Q: What does DD-PBE0 on HSE06 geometries give for a substitutional Cr atom (Cr_{Ge}) in diamond-cubic Ge (Fd-3m) (at the measured lattice, charge 0, spin 1, about Td symmetry, nucleus: Ge with 4 Ge at 2.45 Å, 6.21 Å from the atom with the most spin, mean of 12 alike) (remark: may be spin-contaminated; the isotropic part lacks core polarization)?
A: The isotropic ⁷³Ge hyperfine coupling a is 1.17 MHz and the axial ⁷³Ge hyperfine coupling b (A∥ = a + 2b) is 0.40 MHz.